Computed values

## hexagonal gallium nitride, N self-interstitial (N_i), charge +1, spin 1, about Cs symmetry
DD-PBE0 on HSE06 geometries results
sum of Ga atomic spin populations: 0.16 electrons
sum of N atomic spin populations: 1.84 electrons

## cubic gallium phosphide, interstitial Si atom (Si_i), in the lowest form on its migration path
r2SCAN meta-GGA results
remark: a rival form or path lies close; not checked against measurements
P_min (q = 0), lowest principal value of the elastic dipole tensor P_ij (P > 0 for expansion): 5.9 eV
median of the three elastic dipole tensor eigenvalues for the defect with charge 0 (positive when the crystal tends to expand): 11.7 eV
maximum eigenvalue of the elastic dipole tensor P_ij for q = 0 (positive = expansive): 22.5 eV

## amorphous In-Ga-Zn oxide (In:Ga:Zn = 1:3:6), O atom (neighbours Ga at 1.84 Å (which has 4 O), Zn at 2.11 Å (4 O), Zn at 2.17 Å (4 O), In at 2.19 Å (5 O)), defect-free, quenched sample 1, 1 eV broadening, energy scale calibrated to ZnO's measured peak
r²SCAN with half a core hole results
remark: not checked against measurements; a learned potential made the glass
O K-edge absorption intensity at the top of peak 1 of 2 (as a cross section): 1.05 Mb
O K-edge absorption cross section at the 2nd of 2 peaks: 1.07 Mb

## bare Mo(110) slab, reaction Ru(EtCp)2 → C14H17Ru* + H* (by C-H scission; Ru(EtCp)2 = bis(ethylcyclopentadienyl)ruthenium) at a full inhibitor layer of pyridine (bound by pyridine → C5H4N* + ½ H2; 4.6 per nm²), less one molecule per cell,, 1.54 nm² cell
optB88-vdW//r²SCAN+rVV10 results
remark: not checked against measurements; the inhibitors move aside, over an unknown barrier
apparent barrier (transition state vs. separated reactants): 0.08 eV
activation barrier relative to the adsorbed state: 1.18 eV
inhibitor-induced shift in transition-state energy (inhibited minus uninhibited surface, each at its best site): 2.56 eV
adsorbed-product state energy with respect to the isolated reactants: -0.78 eV

## intermediate IM2 in the attack of HF on SiH2(OH)-Ge(GeH3)3 (a molecular model of SiGe) leading to Si–Ge cleavage in water, 3 further explicit waters, etchant at 1 mol/L, associative path; at this point: with the bond broken and a new group on the center
ωB97M-V/SMD//B3LYP-D4 results
partial charge on the central Si from IAO population analysis: 1.44 e
IAO atomic charge on the departing Ge atom: -0.45 e
Wiberg bond index of the newly formed Si–F bond: 0.61

## amorphous mixed oxide of indium, gallium and zinc in the atomic proportions 1:3:2, In atom (neighbours O at 2.06, 2.09, 2.16, 2.22 and 2.28 Å; nearest metal Zn at 3.01 Å; 4.7 Å from the defect) at an O vacancy (charge +1; the missing O was bonded to 2 Ga and 1 Zn; nearest metals Ga at 1.9 Å, Zn at 2.0 Å, Ga at 2.2 Å, Ga at 3.7 Å and Zn at 3.9 Å)
LAK on r²SCAN geometries results
remark: not checked against measurements; a learned potential made the glass; the isotropic part lacks core polarization; this form is never the stable one in HSE06
isotropic hyperfine interaction with the indium-115 nucleus: 29.3 MHz
A_min(¹¹⁵In) (hyperfine principal value of smallest magnitude): 27.1 MHz
¹¹⁵In hyperfine coupling tensor principal component (intermediate in magnitude): 27.6 MHz
¹¹⁵In A-tensor principal value (largest by absolute value): 33.2 MHz

## amorphous mixed oxide of indium, gallium and zinc in the atomic proportions 3:1:1, Ga atom (bonded to 4 O; 2.91 Å from the defect) at interstitial H (charge -1; as a hydroxyl; nearest metals Ga at 2.3 Å, In at 2.5 Å, In at 2.5 Å, In at 2.8 Å and Ga at 2.9 Å)
r2SCAN meta-GGA results
remark: not checked against measurements; a learned potential made the glass; it may ionize in a larger cell; metals trap two of the electrons, and in HSE06 such forms are almost never as stable as charge +1; includes a lasting rearrangement of the glass; without the cell's charged background, about 0.2 eV higher per unit of positive charge; with the core hole its sign may differ
initial-state Ga 1s core-level shift (CLS) from the mean Ga binding energy in the defect-free film: -0.04 eV
initial-state contribution to the Ga 1s binding energy shift, referenced to the same atom with no defect present: 0.19 eV

## isolated neutral He–W diatomic system, lowest electronic state found, relative to the separate atoms
scalar-relativistic r²SCAN results
remark: not checked against measurements; lacks spin-orbit coupling, which matters here
interaction energy at a separation of 0.6 Å: 142.7 eV
interaction energy at a separation of 0.7 Å: 85.11 eV
interaction energy at a separation of 0.8 Å: 52.78 eV
interaction energy at a separation of 0.9 Å: 33.46 eV
interaction energy at a separation of 1 Å: 21.32 eV
interaction energy at a separation of 1.1 Å: 13.59 eV